DFT results

We ran SevenNet-l3i5+D3(BJ) (machine-learned potential) on MgZnO$_2$ in P3m1, trigonal (P3m1-ordered, unlike-pair fraction 50%) and found that its atomic volume is 12.0 Å^3/atom. We ran PBEsol on Ni$_2$SiGe in Pmc2$_1$, orthorhombic and found that its near-Fermi-level density of states (DOS, window half-width ≈ 0.2 eV) is 0.307 states/eV per atom.